crystal; theory; remark; result
Al impurity in Cu at 600 °C; PBEsol; -; "barrier for the solute jump into a neighboring vacancy 0.613 eV; solute relaxation volume 2.55 Å3"
Bi dissolved in Ag at 500°C under −1.5 GPa; LDA; positive pressure is hydrostatic tension; "barrier for the solute jump into a neighboring vacancy 0.417 eV; attempt frequency 2.00 THz; solute tracer diffusion activation energy 1.61 eV; log10 of the solute diffusion coefficient in cm²/s -12.61"